Calculated properties

LaMoSbO₆ (space group Pnna) / DFT-r2SCAN / shear modulus: 38 GPa / Young's modulus: 96 GPa
Na₂ThBr₄Cl₂ (space group P4₂/mnm) / DFT-r2SCAN / density: 3.77 g/cm³ / energy above competing phases: 16 meV/atom / cohesive energy: 3.82 eV/atom
CrW2Mo2O15 (space group P-1) / r2SCAN+rVV10 / calculated band gap: 2.1 eV
Cu₂Ti₅O₁₂ (space group P2₁/c) / r2SCAN+U / net moment: 0.0 μB/atom
ZnTa₂₇WSi₈N₄₀ (space group R3m) / DFT-r2SCAN / volume: 11 Å³/atom
AgMg2GaTe4 (space group I-42m) / r2SCAN+rVV10 / calculated band gap: 1.7 eV
CuSi₂P₃ (space group Cc) / DFT-r2SCAN / electronic permittivity by r2SCAN: 12.68
Pd₃S₂ (10-11) surface (space group R32) / RPBE / adsorption energy of H by RPBE: 0.20 eV